Simulation summary

[the study of doping limits (r2SCAN+rVV10, against HSE06's band edges)] Sr4CaO5 (#166): p-type pinning energy relative to the VBM = 0.11 eV, n-type doping limit below the conduction band minimum = -0.36 eV
[the study of doping limits (r2SCAN, against HSE06's band edges)] Ba2La2O5 (#62): p-type pinning energy relative to the VBM = 1.06 eV